Simulation summary

The band of the rock of CH3 bonded to C (mixed with the C-C stretch of CH3 bonded to C; the 2nd highest in wavenumber of 3 such; 2 modes per cell) at the reacting site after the step O-HfCl3* + iPrOH → O-HfCl2(OiPr)* + HCl (earlier: HfCl4 binds at O-H and loses Cl as HCl) on SiO2(101) (α-cristobalite, 4.9 single silanols/nm²) (1.6 nm² cell) was studied in r2SCAN+rVV10 (remark: the product may have lower forms), where its relative contribution of the named vibration to the band equals 69 %.